DFT results

the reaction AlH(CH3)2* → AlH(CH3)* + CH3* on Al-terminated RuAl(100) precovered with 11.2 CO per nm², 1.07 nm² cell | RPBE//rev-vdW-DF2 (remark: an adsorbed state may be short-lived; the layer rearranges into a higher form than its reference, and a lower one may exist; the barrier may be too low, as DFT didn't follow the whole path; the reactant is unbound in this method, so this means little) | activation barrier relative to the adsorbed reactant 3.22 eV
the reaction Ru(Me-amd)2(CO)2* → Ru(Me-amd)(CO)2* + Me-amd* on Ru(10-15) precovered with 5.9 O per nm², 1.69 nm² cell, Me-amd: N,N'-dimethylacetamidinate | rev-vdW-DF2 (remark: this method missed its lab check on clean surfaces' barriers; the layer rearranges into a higher form than its reference, and a lower one may exist; the search may have missed a lower arrangement of the layer) | activation barrier relative to the adsorbed reactant 0.03 eV | TS energy vs. gas-phase reactant -3.85 eV
BF3* → BF2* + F* on Rh(100) | RPBE//rev-vdW-DF2 | activation barrier relative to the adsorbed reactant 1.14 eV | TS energy vs. gas-phase reactant 1.24 eV
reaction N2H4* → 2 NH2* on Ir(211) precovered with 1.6 hfac per nm², 1.82 nm² cell, hfac: hexafluoroacetylacetonate | RPBE//rev-vdW-DF2 | activation barrier relative to the adsorbed reactant 0.27 eV | reverse activation barrier from the separately adsorbed products 2.12 eV
the reaction CH3OH* → CH3* + OH* on Mo(110) precovered with 2.7 CH2CHCH2 per nm², 1.12 nm² cell | RPBE//rev-vdW-DF2 (remark: only an estimate, as no saddle converged) | activation barrier relative to the adsorbed reactant 0.90 eV | reverse activation barrier from the separately adsorbed products 2.27 eV | ETS(covered) − ETS(clean), both relative to the gas phase -0.05 eV
the reaction cyclo[C(CHCH3)CHCHCHCH]* → cyclo[C(CHCH2)CHCHCHCH]* + H* on Al-terminated NiAl(100) | r2SCAN+rVV10//rev-vdW-DF2 (remark: the same calculation in rev-vdW-DF2 missed its lab check; the barrier may be too low, as DFT didn't follow the whole path) | activation barrier relative to the adsorbed reactant 1.04 eV | TS energy vs. gas-phase reactant -2.63 eV
HN(CH3)2(ads) → N(CH3)2(ads) + H(ads) on CoSi2(110) with mixed Co/Si termination | RPBE//rev-vdW-DF2 | activation barrier relative to the adsorbed reactant 1.25 eV | TS energy vs. gas-phase reactant 0.74 eV
MoO2* → MoO* + O* on Si-terminated tetragonal MoSi2(112) with 16.9 preadsorbed Si atoms/nm², 1.24 nm² cell | optB88-vdW//rev-vdW-DF2 (remark: the same calculation in rev-vdW-DF2 missed its lab check on clean surfaces' barriers; the surface itself rearranges; the layer rearranges into a lower form than its reference; the layer has a lower arrangement that the search missed; the barrier may be far too high, as the path may not begin at the reactant's lowest pose; the saddle has no imaginary mode on a rigid slab; counts from the reactant's rearranged layer) | activation barrier relative to the adsorbed reactant 0.33 eV | reverse activation barrier from the separately adsorbed products 0.30 eV